First-principles data

compound; system; functional; remark; proposed-path barrier height above the adsorbed initial state [eV]; peak energy of the proposed pathway relative to the adsorbed products at infinite separation [eV]
CHCCHCC* → CHCC* + CHC* step on a mixed Al/Co-terminated CoAl(110) slab carrying 6.6 co-adsorbed O per nm²; lateral cell area: 0.91 nm²; RPBE//rev-vdW-DF2; "the layer rearranges into a higher form than its reference, and a lower one may exist; the barrier may be far too high, as the top wasn't joined to the reactant; no saddle, as the path falls straight to the products"; 1.30; 1.83